Calculated properties

When a free-standing (-111) film of 6 cation layers cut from monoclinic (P21/c) HfO2 (bare, doped with 2 Al for Hf and 1 O vacancy per 44 Å² cell, dopants in the middle layers) is calculated with r2SCAN+rVV10 (remark: not checked against measurements), the solution energy (taking up corundum and giving off monoclinic HfO2) is 1.618 eV per Al and the magnitude of the change on doping in the vacuum-level step is 0.06 eV.